Calculated properties

crystal  space group  system  functional  remark  defect formation energy [eV]
rhombohedral Al3InP3As  R3m  point defect V_{In}^{0}, 32 atoms per supercell, pure elements as reference  PBEsol  doubtful  3.8